Computed values

At the PET-OMat-S (machine-learned potential) level, tetragonal NbPt3 in I4/mmm, #139 shows an enthalpy of formation of -0.6 eV/atom.

At the RPA@PBEsol level, tetragonal Fe2NiZnC in P4/mmm, #123 (remark: doubtful: it includes the strain energy of another functional's geometry) shows a formation energy referenced to the Pm-3m phases of Fe3ZnC and Ni3ZnC of 7.266 meV atom⁻¹.